Formula & Space group & Functional & Remark & B/G & Compressional wave velocity [km s⁻¹] & Sound velocity vT (shear mode) [km s⁻¹] & vm [km s⁻¹] & Debye temperature θD [K] & Minimum lattice thermal conductivity [W m-1 K-1] \\
\hline
Pd2Cu3Zn3 & Pmmm & r2SCAN meta-GGA & metallic, and in good metals electrons carry most of the heat & 2.95 & 4.81 & 2.33 & 2.61 & 331 & 0.95 \\
La2ZnPtO6 & No. 14 & r2SCAN meta-GGA & - & 3.03 & 5.34 & 2.56 & 2.88 & 368 & 1.1 \\
MgPt2Ga2 & No. 59 & r2SCAN meta-GGA & metallic, and in good metals electrons carry most of the heat & 3.51 & 4.09 & 1.86 & 2.10 & 244 & 0.66 \\
SrIn2(P2O7)2 & No. 15 & r2SCAN meta-GGA & - & 2.05 & 5.91 & 3.22 & 3.59 & 453 & 1.2 \\
MnFe3 & No. 139 & r2SCAN meta-GGA & metallic, and in good metals electrons carry most of the heat & 2.57 & 5.44 & 2.75 & 3.09 & 398 & 1.1 \\
La2FeGa2Ge4 & No. 139 & r2SCAN meta-GGA & metallic, and in good metals electrons carry most of the heat & 1.99 & 4.28 & 2.34 & 2.61 & 286 & 0.67 \\
Co2Ta11Se8 & Pnnm & r2SCAN meta-GGA & metallic, and in good metals electrons carry most of the heat & 1.83 & 3.63 & 2.04 & 2.27 & 252 & 0.60 \\
C10H8N4O2 & No. 2 & r²SCAN+rVV10 & - & 2.21 & 3.66 & 1.94 & 2.17 & 302 & 0.92 \\